First-principles data

At the Stillinger-Weber (force field) level, CdHg2Se5Zn2 [R3m, #160] shows a C44 of 19.51 GPa, a Poisson's ratio (Voigt–Reuss–Hill average) of 0.316, a v_L (polycrystal) of 3.672 km s⁻¹, an aggregate shear-wave velocity V_S of 1.904 km s⁻¹ and a Debye temperature from elastic constants of 214.9 K.
At the DFT (PBEsol) level, the (10-10) surface of ScAl2 [P63/mmc] (13.8 Å film) shows an average DOS within approximately ±0.2 eV of the Fermi level of 0.717 states/eV per atom.